Simulation summary

crystal; symmetry; system; method; theoretical electronic band gap [eV]
LiZrIrSn; F-43m; -; MS2; 1.64
GaPt2SrZn; I-4m2; -; LDA; 0.00
Ag2HgSiTe4; I-42m; -; HSE06; 0.68
Pd3Zn; Pm-3m; +1.5% biaxial strain in the (001) plane, other dimensions held; HSE06; 0.00